According to HSE06, YAl3Se6 (space group P-31c, #163) has a calculated energy gap of 3.71 eV.

According to PBEsol, CsRh4GeSiAs (space group Pmmm, #47) has a shear elastic modulus of 35 GPa and an elastic modulus of 89 GPa.

According to r2SCAN+rVV10, the (11-1) Rb5Gd2Sc3O10 surface (space group C2/m, #12) has a surface energy γ of 0.83 J/m².

According to r2SCAN, the (11-20) Ba4CuZn3Si19 surface (space group R3c, #161) has a surface energy γ of 0.93 J/m².

According to r2SCAN+rVV10, BiSbO3(SeO4) (space group P-3, #147) has a calculated energy gap of 2.95 eV.

At the rev-vdW-DF2 level, HgZn7Sb16F64 (space group C2/m) shows a mass per unit volume of 4.83 g/cm³ and a decomposition energy ΔEd (compound minus competing phases) of 26 meV per atom.

At the r2SCAN+rVV10 level, Ag2SnBr4 (space group I4/mmm, #139) shows a bulk modulus of 36 GPa.

According to r2SCAN, the (010) Ti2NbAl3 surface (space group Cmmm, #65) has a work function Φ of 4.03 eV.

According to r2SCAN, BeGa2SiN4 (space group Pc) has a mass per unit volume of 4.95 g/cm³, a decomposition energy ΔEd (compound minus competing phases) of 17 meV per atom and a cohesion energy of 5.17 eV/atom.

At the r2SCAN+U level, a neutral O vacancy in KFeSi3O8 (space group P-1) (O-rich) shows a defect formation enthalpy ΔHf of 5.32 eV.

According to r2SCAN, HfCo3 (space group Cmcm, #63) has a ΔHf of -0.09 eV/atom.

According to r2SCAN, the (100) IrCu17P9 surface (space group I-4m2, #119) has a surface energy γ of 1.00 J/m².

According to r2SCAN+U, NiMnO2 (space group R-3m) has an overpotential for the oxygen evolution reaction (OER) of 0.83 V, a ΔG_O* − ΔG_OH* of 2.06 eV, a free energy of adsorption ΔG_ads of OH of 0.94 eV and an abs(ΔG_O* − ΔG_OH* − 1.6 eV) of 0.46 eV.

According to r2SCAN, Sr3La5Mn4Ta4O24 (space group P1, #1) has a magnetic moment per atom of 0.23 μB per atom.

According to r2SCAN, Y2Ge3 (space group Fmmm) has a volume of 22.4 Å³/atom.

At the r2SCANh level, Ca16CuTi15O48 (space group P-1, #2) shows a volume of 11.0 Å³/atom.

At the r2SCAN+rVV10 level, PbGa3Te3I2 (space group P3m1) shows a volume of 33.7 Å³/atom.

According to r2SCAN+D4, Ta2CN2H2 (space group R-3m, #166) has a magnetic moment per atom of 0.00 μB per atom.

At the r2SCAN level, alpha-cerium shows a ΔHf of 0.00 eV/atom.

According to r2SCAN, Sr3CrN3 (space group P6_3/m, #176) has a magnetic moment per atom of 0.00 μB per atom.

According to r2SCAN, Tl2Bi3Te5 (space group R-3m, #166) has a magnetic moment per atom of 0.00 μB per atom.

According to r2SCAN, Cu7Se4 (space group P-1, #2) has a ΔHf of -0.15 eV/atom.

According to r2SCAN, the (10-17) Pd3Al4Ge surface (space group R3m, #160) has a surface energy γ of 1.24 J/m².

At the PET-MAD corrected by r2SCAN+rVV10, by classical dynamics level, Na13Ta3W2Se20 (space group Cc, #9) (element: Na, temperature: 600, vacancies: 2) shows a log10 Na self-diffusivity (or upper limit) in MD simulations with a DFT-corrected force field at T = 600 K and 2% Na-site vacancy concentration of -4.91 cm²/s, a log σ_ion (or upper bound) for Na at T = 600 K and 2% Na-site vacancy concentration of -0.07 log₁₀ of S/cm and an activation energy of sodium self-diffusion with 2% vacancies on the sodium sublattice from molecular dynamics with a DFT-corrected interatomic potential of 0.11 eV.